Formula & System & Functional & Remark & net per-cycle Mo growth at 300 °C [atoms/nm²] & net per-cycle Si growth at 300 °C [atoms/nm²] \\
\hline
thermal ALD of MoSi$_2$ by sequential MoI$_4$, then Si$_2$Cl$_6$, then H$_2$ exposures on Mo/Si-terminated tetragonal-phase MoSi$_2$(110) & doses: 10 Pa for 2 s then 100 Pa for 10 s then 100 Pa for 10 s, with 5 s purges & a mean-field microkinetic model on r2SCAN+rVV10//rev-vdW-DF2 (worse than guessing on published processes) & this model missed its lab check; growth from the precursor alone may be false; some by-products' volatility is assumed; self-limited growth; the cycles swing, perhaps falsely, and their mean is taken & 0.41 & 0.81 \\